Computed values

At the DFT-r2SCAN level, Y6GaP2Se3 (No. 12) shows a shortest Y–P bond length of 2.79 Å, a shortest Y–Ga bond length of 2.83 Å and a shortest Y–Se bond length of 2.91 Å. At the DFT-r2SCAN level, Hf2TaC3 (No. 62) shows a shortest Ta–C bond length of 2.25 Å and a shortest Hf–C bond length of 2.28 Å. According to r2SCAN+rVV10, C8H9BrO2 (No. 62) has a shortest C–H bond length of 1.08 Å, a shortest C–O bond length of 1.35 Å, a distance between nearest carbon atoms of 1.38 Å and a shortest C–Br bond length of 1.91 Å. According to DFT-r2SCAN, ScZrCu (I4mm) has a shortest Sc–Cu bond length of 2.81 Å and a shortest Zr–Cu bond length of 2.85 Å. According to r2SCAN+rVV10, KNaSrCl4 (No. 74) has a shortest Na–Cl bond length of 2.74 Å, a shortest Sr–Cl bond length of 2.84 Å and a shortest K–Cl bond length of 2.99 Å. At the DFT-r2SCAN level, Ca3Mg9Zn2 (No. 71) shows a shortest Mg–Zn bond length of 2.85 Å, a distance between nearest magnesium atoms of 2.95 Å, a shortest Ca–Zn bond length of 3.17 Å and a shortest Ca–Mg bond length of 3.33 Å. According to DFT-r2SCAN, SrCa4Zn2 (No. 11) has a shortest Ca–Zn bond length of 3.08 Å and a shortest Sr–Zn bond length of 3.35 Å. According to r2SCAN+rVV10, BaAuSbSe3 (No. 11) has a shortest Au–Se bond length of 2.71 Å, a shortest Sb–Se bond length of 2.77 Å and a shortest Ba–Se bond length of 3.28 Å.